According to optB88-vdW//rev-vdW-DF2, the formation of C* and O* from CO* on the Ru(0001) facet with O preadsorbed at an areal density of 11.8 nm⁻² (slab cell with a surface area of 1.02 nm²) (remark: not checked against measurements) has a ΔE of reaction with adsorbates at infinite separation of 2.33 eV. According to r2SCAN+rVV10//rev-vdW-DF2, the dissociation of adsorbed MoO(CH3)Cl2 into adsorbed Mo(CH3)Cl2 and O on Mo(110) (remark: this method puts whole depositions too far uphill; a bond is so stretched that an adsorbate may be little more than its pieces) has a ΔE of reaction with adsorbates at infinite separation of -0.48 eV.